melt-quenched amorphous Hf13.9Zr12.2Al8.7O65.2
functional: r²SCAN+rVV10
remark: a learned potential made the glass
mean Born charge (Al): 3.04 e
mean Born charge (Hf): 4.91 e
mean Born charge (O): -2.39 e
mean Born charge (Zr): 5.04 e

amorphous As31Ge25Se44
functional: r²SCAN+rVV10
remark: a learned potential made the glass
mean Born charge (As): 0.24 e
mean Born charge (Ge): 2.18 e
mean Born charge (Se): -1.44 e

melt-quenched amorphous Si13.8B12.7Y10.8O62.8
functional: r²SCAN+rVV10
remark: a learned potential made the glass
mean Born charge (B): 2.23 e
mean Born charge (O): -1.79 e
mean Born charge (Si): 3.28 e
mean Born charge (Y): 3.63 e

melt-quenched amorphous Hf25.2Ta5.6Al2O67.3
functional: r²SCAN+rVV10
remark: a learned potential made the glass
mean Born charge (Al): 3.12 e
mean Born charge (Hf): 5.00 e
mean Born charge (O): -2.45 e
mean Born charge (Ta): 5.78 e

amorphous B56La37Si7 oxynitride with 30% N
functional: r²SCAN+rVV10
remark: a learned potential made the glass
mean Born charge (B): 2.07 e
mean Born charge (La): 4.06 e
mean Born charge (N): -2.37 e
mean Born charge (O): -2.08 e
mean Born charge (Si): 3.30 e

amorphous Sn72In23Ga5 oxide
functional: r²SCAN+rVV10
remark: a learned potential made the glass
mean Born charge (Ga): 3.04 e
mean Born charge (In): 3.38 e
mean Born charge (O): -2.09 e
mean Born charge (Sn): 4.10 e

melt-quenched amorphous Zr17.2La10.2Y9.1O63.4
functional: r²SCAN+rVV10
remark: a learned potential made the glass
mean Born charge (La): 4.19 e
mean Born charge (O): -2.57 e
mean Born charge (Y): 3.84 e
mean Born charge (Zr): 4.95 e

amorphous Al78P22 oxide
functional: r²SCAN+rVV10
remark: a learned potential made the glass
mean Born charge (Al): 2.77 e
mean Born charge (O): -1.70 e
mean Born charge (P): 3.53 e

melt-quenched amorphous Hf26Ta4.9Zr1.6O67.5
functional: r²SCAN+rVV10
remark: a learned potential made the glass
mean Born charge (Hf): 5.06 e
mean Born charge (O): -2.51 e
mean Born charge (Ta): 5.96 e
mean Born charge (Zr): 5.11 e

amorphous Zr58Al37Ti5 oxide
functional: r²SCAN+rVV10
remark: a learned potential made the glass
mean Born charge (Al): 2.98 e
mean Born charge (O): -2.35 e
mean Born charge (Ti): 4.66 e
mean Born charge (Zr): 5.01 e

melt-quenched amorphous Si18B8.3P5.9Zn2.4O65.5
functional: r²SCAN+rVV10
remark: a learned potential made the glass
mean Born charge (B): 2.29 e
mean Born charge (O): -1.57 e
mean Born charge (P): 3.45 e
mean Born charge (Si): 3.28 e
mean Born charge (Zn): 1.96 e

melt-quenched amorphous HfTiO4
functional: r²SCAN+rVV10
remark: a learned potential made the glass
mean Born charge (Hf): 5.23 e
mean Born charge (O): -2.56 e
mean Born charge (Ti): 4.99 e

melt-quenched amorphous Hf26.3Ti7O66.7
functional: r²SCAN+rVV10
remark: a learned potential made the glass
mean Born charge (Hf): 5.12 e
mean Born charge (O): -2.53 e
mean Born charge (Ti): 4.82 e

amorphous Zn65Ge25W10 oxide
functional: r²SCAN+rVV10
remark: a learned potential made the glass
mean Born charge (Ge): 3.34 e
mean Born charge (O): -1.91 e
mean Born charge (W): 5.04 e
mean Born charge (Zn): 2.19 e

melt-quenched amorphous GeTeSe (atomic ratio Ge:Te:Se = 30:36:34)
functional: r²SCAN+rVV10
remark: a learned potential made the glass
mean Born charge (Ge): 2.32 e
mean Born charge (Se): -1.59 e
mean Born charge (Te): -0.39 e

melt-quenched amorphous Ga17.7Si9.5W6.8O66
functional: r²SCAN+rVV10
remark: a learned potential made the glass; the cells have voids
mean Born charge (Ga): 2.95 e
mean Born charge (O): -1.75 e
mean Born charge (Si): 3.32 e
mean Born charge (W): 4.64 e